formula	space group	case	theory	remark	result
Ti5Ta	P-62m, #189	Hf_Ta, 1 of 6 replaced	r2SCAN meta-GGA	-	a-axis lattice constant 5.091 Å; length of lattice vector c 4.703 Å; average distance from the impurity site to the 12 nearest atoms 2.951 Å; volume change per atom 0.621 %
La2Ag2Al3	C2/m, #12	-	r2SCAN meta-GGA	-	a-axis lattice constant 10.99 Å; lattice parameter b 4.611 Å; length of lattice vector c 6.870 Å
Ti3CrC4	R-3m, #166	Mo_Ti (site 2 of 2), 1 of 12 replaced	DFT (PBEsol)	-	a-axis lattice constant 2.994 Å; length of lattice vector c 29.11 Å; average distance from the impurity site to the 6 nearest atoms 2.133 Å; volume change per atom 0.149 %
ScIBr	P21/m	-	r2SCAN+D3(BJ)	-	a-axis lattice constant 6.681 Å; lattice parameter b 3.896 Å; length of lattice vector c 6.896 Å; crystallographic density Dx 4.660 g/cm^3; mean nearest-neighbor separation 2.780 Å; conventional unit cell angle β 91.29 degrees
HgB4O7	Pmn21, #31	-	r2SCAN meta-GGA	-	a-axis lattice constant 10.68 Å; lattice parameter b 4.391 Å; length of lattice vector c 4.193 Å
Sr5Ga9	R-3m, #166	K_Sr (16-fold site), 1 of 10 replaced	r2SCAN meta-GGA	-	a-axis lattice constant 5.785 Å; length of lattice vector c 34.64 Å; average distance from the impurity site to the 16 nearest atoms 3.399 Å; volume change per atom 0.260 %
ScZrZn2	P4/mmm	-	r2SCAN meta-GGA	-	a-axis lattice constant 3.279 Å; length of lattice vector c 6.831 Å; crystallographic density Dx 6.035 g/cm^3; mean nearest-neighbor separation 2.866 Å; shortest nearest-neighbor distance 2.853 Å
Cu2CdSiS2Te2	C2, #5	Br_Te, 1 of 8 replaced	r2SCAN meta-GGA	-	a-axis lattice constant 12.27 Å; lattice parameter b 5.819 Å; length of lattice vector c 5.787 Å; average distance from the impurity site to the 4 nearest atoms 2.739 Å; volume change per atom 0.354 %
Au12CuIn3	Amm2	-	r2SCAN meta-GGA	-	a-axis lattice constant 4.716 Å; lattice parameter b 11.58 Å; length of lattice vector c 10.45 Å
HfTiSi2O8	C222, #21	-	HSE06 hybrid DFT	-	a-axis lattice constant 5.161 Å; lattice parameter b 9.513 Å; length of lattice vector c 5.169 Å
As4Se3	R-3m, #166	Te_Se (6-fold site), 1 of 21 replaced	r2SCAN+D3(BJ)	-	a-axis lattice constant 3.752 Å; length of lattice vector c 40.19 Å; average distance from the impurity site to the 6 nearest atoms 2.869 Å; volume change per atom 1.880 %
Ca2LaRuO6	Pc	-	r2SCAN meta-GGA	not the ground state	a-axis lattice constant 5.604 Å; lattice parameter b 5.853 Å; length of lattice vector c 9.805 Å
Rh2CoAl	Fm-3m, #225	-	r2SCAN meta-GGA	-	a-axis lattice constant 5.924 Å; crystallographic density Dx 9.322 g/cm^3; mean nearest-neighbor separation 2.565 Å; shortest nearest-neighbor distance 2.565 Å
Cd3SeTe2	Cc, #9	P_Se, 1 of 6 replaced	r2SCAN meta-GGA	-	a-axis lattice constant 7.848 Å; lattice parameter b 13.54 Å; length of lattice vector c 7.853 Å; average distance from the impurity site to the 4 nearest atoms 2.507 Å; volume change per atom -0.777 %
CdZnSSe	Pmm2, #25	Li_Zn (site 2 of 3), 1 of 6 replaced	r2SCAN meta-GGA	-	a-axis lattice constant 4.064 Å; lattice parameter b 4.051 Å; length of lattice vector c 17.44 Å; average distance from the impurity site to the 4 nearest atoms 2.435 Å; volume change per atom 0.088 %
Zr2V3Ir	R-3m, #166	-	r2SCAN meta-GGA	-	a-axis lattice constant 5.182 Å; length of lattice vector c 12.78 Å